Computed values

[LAK on r2SCAN geometries] amorphous Ga2O3, Ga atom (bonded to 5 O; 3.93 Å from the defect) at interstitial H (charge -1; as H on metal; nearest metals Ga at 1.6 Å, Ga at 2.3 Å, Ga at 3.0 Å, Ga at 3.1 Å and Ga at 3.2 Å) (remark: such values missed their lab check; a learned potential made the glass; usually not the lowest form at this charge): ⁷¹Ga QCC (C_Q) = -24.8 MHz
[B2GP-PLYP-D3(BJ)//ωB97X-D3(BJ)] gaseous S(NEt2)2, name: bis(diethylamido)sulfur (remark: not checked against measurements; the ion is at best metastable): adiabatic electron affinity (AEA) with the anion as a loose complex of fragments = -0.39 eV, anion VDE (anion is a weakly bound complex of fragments) = 1.90 eV
[DFT (r2SCAN)] cubic diamond (C), Mg on a lattice site adjacent to Ge on a lattice site, most stable geometry for each charge state: V_rel (q = 0) = 17.7 Å3, rate of change of formation energy with (001) in-plane biaxial tensile strain at charge 0 = -891 meV/%, strain derivative of the defect formation energy for uniaxial stress along [110] (tensile strain positive), charge state 0, minimum over defect orientations = -610 meV/%, strain derivative of the defect formation energy for uniaxial stress along [110] (tensile strain positive), charge state 0, maximum over defect orientations = -270 meV/%
[r2SCAN+rVV10] bare (10-10) face of GaN, C atom (in C5HF6O2; bonded to O and 2 C) of reacted hexafluoroacetylacetone (enol) (split into C5HF6O2 (on Ga and N) and H (on N)), 1.01 nm⁻² coverage (remark: other products may be lower): bond distance R(C–O) = 1.32 Å, shortest C-C bond distance = 1.35 Å, longest C-C bond distance = 1.50 Å, height above the topmost non-hydrogen atom of the adsorbate-free surface = 2.4 Å
[r2SCAN+rVV10] (001) facet of SnF4, reaction Sn(NH2)3* + F* → Sn vacancy + SnF(NH2)3(g) at a top Sn atom (originally bonded to 6 F), 1.65 nm² surface cell (remark: not checked against measurements): energy required for desorption of the etch product = 5.67 eV
[PBEsol ΔSCF on r2SCAN+rVV10 geometries] bare Al(111), surface Al atom (bonded to 8 Al, and to O of the adsorbate; 0.2 Å above the adsorbate-free surface's top heavy atom; one of 2 alike) beside intact adsorbed RuO4, coverage 0.91 per nm² (remark: its lab check passed, but had no case like this; at best metastable, as a reacted form is lower): Al 2p3/2 binding energy (referenced to the Fermi level, calibrated to one measured line) = 72.73 eV, binding energy offset of the aluminum 2p3/2 photoemission peak from the substrate's own peak = 0.09 eV
[HISS] V_O with NH added near the HfO2/Si(001) interface, interface 1 (upper Si(001) against HfO2) + 0.3 Å into a-HfO2 (remark: one site in one model; one charge is only metastable; the passivant doesn't stay bonded at the defect; its rebonding leaves an atom further out short of a bond; the same calculation in HSE06 missed its lab check): 0/-1 trap level above the silicon valence band edge = 2.94 eV
[ωB97M-V//r2SCAN+rVV10] otherwise H-covered 3C-SiC(001)-2×1, reaction H(g) + SiH2Cl* → SiH2* + HCl(g) (abstraction by a radical) at a surface Si atom, H adsorbed on a neighbouring Si atom, 1.52 nm² slab cell (remark: not checked against measurements): pre-reaction adsorption energy, negative when bound = 0.03 eV, reaction energy after desorption of the gaseous product, relative to the separated reactants = 0.20 eV, pre-desorption reaction energy, from separated reactants to adsorbed products = 0.05 eV, energy required to desorb the gaseous product = 0.14 eV
[LAK on r2SCAN geometries] amorphous In-Ga-Zn-O (In:Ga:Zn = 1:2:1), O atom (bonded to 1 In, 2 Ga and 1 Zn at 1.93 to 2.30 Å), defect-free, melt-quenched sample 7 (remark: such values missed their lab check; a learned potential made the glass): NQCC C_Q for ¹⁷O = 0.99 MHz
[r2SCAN+rVV10] (010) facet of YF3, ligand transfer F* + TiCl4 → Cl* + TiFCl3, which hands Cl to a top Y atom (originally bonded to 8 F), 1.66 nm² surface cell (remark: this method missed its lab check on barriers; a higher saddle may lie on the way; a lower path may exist; the saddle may be that of another motion): reaction barrier with respect to the adsorbed reactant = 0.64 eV, ΔETS (relative to the separated reactants) = -0.43 eV, transition-state energy relative to the adsorbed products = 0.77 eV
[LAK ΔSCF on r2SCAN geometries] amorphous Ga-Zn oxide (Ga:Zn = 1:5), Zn atom (neighbours O at 1.87, 1.91, 2.07, 2.15 and 2.46 Å; nearest metal Ga at 2.72 Å; 2.26 Å from the defect) at interstitial H (charge +1; as a hydroxyl; nearest metals Zn at 2.3 Å, Zn at 2.3 Å, Zn at 2.5 Å, Zn at 2.6 Å and Zn at 2.6 Å) (remark: not checked against measurements; a learned potential made the glass; without the cell's charged background, about 0.2 eV higher per unit of positive charge): ΔBE(Zn 2p) relative to the Zn mean in the defect-free film = 0.11 eV
[DD-RSH-CAM] α-As2Se3, In replacing As, occupying 4e with 3 Se neighbours at an average 2.42 Å (remark: a charge may not be stable; a lower state may be missing): transition level ε(−/2−) measured down from the CBM = 0.17 eV
[DFT (r2SCAN)] indium zinc oxide (amorphous, 5 In per 1 Zn), In atom (bonded to 5 O; 2.89 Å from the defect) at interstitial H (charge -1; as H on metal; nearest metals In at 1.9 Å, In at 2.0 Å, Zn at 2.7 Å, In at 2.9 Å and In at 3.5 Å) (remark: not checked against measurements; a learned potential made the glass; usually not the lowest form at this charge; includes a lasting rearrangement of the glass; without the cell's charged background, about 0.2 eV higher per unit of positive charge; with the core hole its sign may differ): initial-state ΔBE(In 1s) vs. the In mean in the defect-free film = -0.12 eV, ΔEB(In 1s, initial state) with respect to the same site in the defect-free cell = 0.07 eV
[detailed balance with unit sticking on rev-vdW-DF2] Co(Me-amd)2 adsorbed on Co/Si-terminated CoSi2(110), Me-amd: N,N'-dimethylacetamidinate (remark: this method missed its lab check on binding energies): base-10 logarithm of the desorption rate constant in s⁻¹ at 200 °C = -11.8, base-10 logarithm of the desorption rate constant in s⁻¹ at 300 °C = -5.4, base-10 logarithm of the desorption rate constant in s⁻¹ at 400 °C = -1.0
[ωB97M-V/SMD//B3LYP-D4] the first transition state in the aqueous cleavage of the Si-N bond of Si(OH)3-NHSi(OH)3 (a cluster model of silicon nitride) by water (helped by NH3), 3 further explicit waters, etchant at 1 mol/L, associative path; at this point: Si-O forms and H transfer: Wiberg bond order between the central Si and the leaving N = 0.74, intrinsic atomic orbital (IAO) charge on the Si center = 1.84 e, IAO partial charge of the leaving nitrogen atom = -1.21 e, Wiberg bond index of the forming Si–O bond = 0.29
[LAK on r2SCAN geometries] amorphous Ga-Zn oxide (Ga:Zn = 5:1), O atom (bonded to 2 Ga and 2 Zn at 1.91 to 2.12 Å), defect-free, quenched sample 4 (remark: such values missed their lab check; a learned potential made the glass): NQCC C_Q for ¹⁷O = -2.24 MHz